ZrTeS₄ [P2/m, No. 10], 2D sheet, thickness of 4 layers by r2SCAN+D3(BJ) -> theoretical VBM–CBM gap 1.24 eV
V₂WMo₂ [R3̄m, No. 166] by PBEsol -> density of electronic states g(E) within roughly 0.2 eV on either side of the Fermi level 0.579 states/eV per atom, arithmetic mean of the Voigt and Reuss shear moduli 98.20 GPa, polycrystalline Young's modulus (Hill) 261.2 GPa, C11 380.8 GPa, C12 181.7 GPa, C13 206.3 GPa
TiW₇ [P4̄m2, No. 115], rhenium at the tungsten position (site 2 of 3), 1 in every 28 substituted by HSE06 -> density of electronic states g(E) within roughly 0.4 eV on either side of the Fermi level 0.500 states/eV per atom
LaAg₂Zn, film, in (112̄0) orientation,, thickness t ≈ 11 Å (ordered-cell indices), Au substitution at the outermost Ag sites by HSE06 -> theoretical VBM–CBM gap 0.00 eV
BaCu₄P₂(1 1 0) slab [C2/m, No. 12], t_film = 11.4 Å by optB86b-vdW (remark: doubtful: it includes the strain energy of another functional's geometry) -> γ_surf 1.05 J/m^2
HfZr3N2 [P-3m1], neutral Hf vacancy, 36-atom cell by PBEsol -> density of electronic states g(E) within roughly 0.4 eV on either side of the Fermi level 0.749 states/eV per atom
Mo₂Co₂IrSi₄ [Cm, No. 8] by BEEF-vdW -> density of electronic states g(E) within roughly 0.4 eV on either side of the Fermi level 0.611 states/eV per atom
Ca₂Pd₃Ag [R3̄m, No. 166] by PBEsol -> density of electronic states g(E) within roughly 0.4 eV on either side of the Fermi level 0.422 states/eV per atom, arithmetic mean of the Voigt and Reuss shear moduli 40.91 GPa, polycrystalline Young's modulus (Hill) 107.8 GPa, C11 160.5 GPa, C12 68.26 GPa, C13 64.73 GPa